DFT-r2SCAN predicts that BaSiBi₂ (space group C2/c) has an enthalpy of formation of -0.38 eV atom⁻¹.

PET-OMat, harmonic, on a structure that the potential relaxed and DFT didn't predicts that Ni₂TeS₂ (space group P3) has a lowest zone-center optical phonon frequency (MLIP, imaginary shown as negative) of 14 cm⁻¹, a maximum phonon frequency at Γ from a machine-learned interatomic potential (no NAC) of 400 cm⁻¹, a lowest phonon frequency at cell-doubling wavevectors from a machine-learning potential (negative if imaginary) of 8 cm⁻¹, a largest imaginary phonon frequency from a machine-learning potential (given as negative, 0 if none) of 0 cm⁻¹, an upper limit of the phonon spectrum predicted by an ML potential of 408 cm⁻¹ and a mean phonon frequency ⟨ω⟩ (MLIP) of 209 cm⁻¹.

DFT-r2SCAN predicts that Cs₄Sb₂IBr₂Cl₉ (space group I-4m2) has an enthalpy of formation of -1.52 eV atom⁻¹.

DFT-r2SCAN predicts that Au₃Ni₂Y (space group C222₁) has a total magnetic moment per atom of 0.00 μB/atom.

DFT-r2SCAN predicts that CaSrS₂ (space group Fd-3m) has an enthalpy of formation of -2.45 eV atom⁻¹.

DFT-r2SCAN gives VRu₂GaSr₂O₁₀ (space group P1) an enthalpy of formation of -2.19 eV atom⁻¹.

r2SCAN+DMFT at 600 K, paramagnetic gives ZrNbO4 (space group P-1) a max. local √⟨m_z²⟩ (DMFT) of 1.56 μB, a maximum single-axis long-lived local moment of the paramagnetic phase from DMFT of 0.80 μB and a paramagnetic DMFT band gap of 0.0 eV.

r2SCAN+rVV10 gives TaRuBiO₇ (space group Pnma) an enthalpy of formation of -1.83 eV atom⁻¹.

r2SCAN+U predicts that VB2O4 (space group Pccn) has a volume per atom of 8.3 A^3/atom.

DFT-r2SCAN gives barium oxide (space group P6₃mc) an incompressibility of 53 GPa. Measurements on BaO (halite, Fm-3m) find a bulk modulus of 66.2 GPa (298 K, isothermal, K' fixed at 5.7).

r2SCAN+rVV10 gives MgAl2Se4 (space group Cmmm) an elastic shear modulus of 26 GPa and a modulus of elasticity of 69 GPa.

DFT-r2SCAN predicts that Ti₈Si (space group R32) has an enthalpy of formation of -0.13 eV atom⁻¹.

r2SCAN+rVV10 gives MgNa₂As₂ (space group P4/mbm) an elastic shear modulus of 26 GPa and a modulus of elasticity of 64 GPa.

r2SCAN+U predicts that W₃Fe₄NiO₁₆ (space group C2) (remark: the magnetic order is undecided) has a largest site-resolved magnetic moment of 3.93 μB, a Js of 0.36 T and an energetic preference for ferromagnetism over the lowest-lying alternative ordering of -57 meV per magnetic atom.

the RPA on formation and cohesion (on r2SCAN's orbitals) gives rock-salt TiN (space group Fm-3m) (remark: from hcp Ti) an energy of formation from the elements within the RPA of -1.76 eV atom⁻¹. Measurements on it find a formation enthalpy of -336.6 kJ/mol (face-centred cubic, 298 K).

r2SCAN+rVV10 predicts that V3As7 (space group P-3m1) has a largest site-resolved magnetic moment of 1.84 μB, a Js of 0.00 T, an absolute spin polarisation at the Fermi level of 0.00 % and an energetic preference for ferromagnetism over the lowest-lying alternative ordering of -49.2 meV per magnetic atom.